According to r2SCAN meta-GGA, Sr₂Y₂Si₂O (space group I4/mmm) has an interband ε2 (0.5 eV) of 15, an interband ε2 (0.75 eV) of 10, an interband ε2 (1 eV) of 11, an interband ε2 (1.25 eV) of 11, an interband ε2 (1.5 eV) of 11 and an interband ε2 (2 eV) of 9.5.
According to r2SCAN meta-GGA, Zr3Nb2Ir3 (space group P63/mcm) has an interband ε2 (3 eV) of 19 and an interband ε2 (5 eV) of 13.
According to r2SCAN meta-GGA, Ni₂Cu₃Al₃ (space group P-62m) has an interband ε2 (3 eV) of 14 and an interband ε2 (5 eV) of 7.9.
At the r2SCAN meta-GGA level, Ag6InGa12 (space group R-3m) shows an interband ε2 (3 eV) of 8.1 and an interband ε2 (5 eV) of 2.8.
At the r2SCAN meta-GGA level, HfTiCoIr (space group F-43m) shows an interband ε2 (3 eV) of 21 and an interband ε2 (5 eV) of 17.
According to r2SCAN meta-GGA, SrIrCuGe2 (space group I-4m2) has an interband ε2 (3 eV) of 11 and an interband ε2 (5 eV) of 6.6.
According to r2SCAN meta-GGA, CrAu₈ (space group I4/mmm) has an interband ε2 (3 eV) of 8.2 and an interband ε2 (5 eV) of 5.6.
According to r2SCAN meta-GGA, La₂Ag₃Al (space group Cm) has an interband ε2 (0.5 eV) of 110, an interband ε2 (0.75 eV) of 65, an interband ε2 (1 eV) of 42, an interband ε2 (1.25 eV) of 28, an interband ε2 (1.5 eV) of 21 and an interband ε2 (2 eV) of 15.